Calculated properties

Calculations on Zr4VCr2N7 (C2/m) with r2SCAN yield a net magnetic moment μ of 0.56 Bohr magnetons per atom. With PBE, we obtain for lutetium vanadium iron silicide (LuV4Fe2Si6) (Immm) a net magnetic moment μ of 0.00 Bohr magnetons per atom. With LDA, we obtain for Bi2FeAlO6 (Pmm2) (+2% biaxial strain in the (001) plane, other dimensions held) (remark: not the ground state) a net magnetic moment μ of 0.50 Bohr magnetons per atom. Calculations on FePS3 (C2/m) (+2.4% biaxial strain in the (001) plane, other dimensions held) with rev-vdW-DF2 (remark: not the ground state) yield a net magnetic moment μ of 0.00 Bohr magnetons per atom.